Computed values

## Ni2Ti in Fd-3m
r2SCAN meta-GGA results
density: 7.479 g/cm³
mean distance to the nearest neighbour: 2.485 Å
lattice constant a: 6.646 Å
mean distance from the Ni site to its 6 nearest neighbours: 2.350 Å

## Ga3Cs3Sb2AsH3 in R3
HSE06 hybrid DFT results
density: 4.722 g/cm³
mean distance to the nearest neighbour: 2.178 Å
lattice constant a: 7.515 Å
lattice constant c: 20.05 Å
mean distance from Sb to its 3 nearest neighbours: 2.712 Å
mean distance from As to its 3 nearest neighbours: 2.508 Å

## Cr3V in Immm
r2SCAN meta-GGA results
density: 7.336 g/cm³
mean distance to the nearest neighbour: 2.476 Å
mean distance from Cr to its 8 nearest neighbours: 2.478 Å

## MoNb2S5Se in Cm
r²SCAN+D3(BJ) results
density: 4.990 g/cm³
mean distance to the nearest neighbour: 2.447 Å
lattice constant a: 17.13 Å
lattice constant b: 3.299 Å
lattice constant c: 6.436 Å
β of the conventional cell: 107.5 °